Calculated properties

- NiPdSi2 in P4/mmm, no. 123, on the lattice of PdNiGa2: GGA-PBEsol resistivity times mean free path, ρλ (in the basal plane) 8.665 10⁻¹⁶ Ω m², resistivity times mean free path, ρλ (along c) 9.809 10⁻¹⁶ Ω m²
- HfTl2Cl2Br4 in C2/m, no. 12: DFT-LDA (remark: doubtful: it includes the strain energy of another functional's geometry) formation energy -1.5 eV per atom
- LaAuO2 in P63/mmc: r²SCAN calculated band gap 2.9 eV
- Pt2Al3 in P-3m1: EAM (force field) lowest optical phonon at the zone centre (negative if imaginary) 75.05 cm⁻¹
- ZrRuAu2 in P4/mmm: AM05 volume 16 Å³ per atom
- zinc-blende SrO: vdW-DF-cx calculated band gap 2.6 eV [measured: SrO (Fm-3m): band gap 5.8 eV]
- W2MoN3 in R32, no. 155: PBEsol+DMFT calculated band gap 0.0 eV
- SnIrCa in P4/nmm, no. 129, at 3 GPa: r²SCAN lowest optical phonon at the zone centre (negative if imaginary) 90.87 cm⁻¹